According to transition-state theory on HSE06-D3(BJ)//r2SCAN+rVV10 with a ωB97M-V cluster correction, the reaction O-H* + AlBr3 → O-AlBr2* + HBr (first ligand exchange) on OH-terminated α-cristobalite SiO2(101) with 4.9 OH nm⁻² as single silanols (1.63 nm² supercell) (remark: r2SCAN+rVV10 missed its lab check on barriers; a lower path may exist; this method's largest rise lies between other states) has a log10 of the rate constant of crossing the barrier in s⁻¹ (from the adsorbed state, 100 °C) of 3.6, a log10 of the rate constant of crossing the barrier in s⁻¹ (from the adsorbed state, 200 °C) of 5.3, a log10 of the rate constant of crossing the barrier in s⁻¹ (from the adsorbed state, 300 °C) of 6.5 and a log10 of the rate constant of crossing the barrier in s⁻¹ (from the adsorbed state, 400 °C) of 7.3.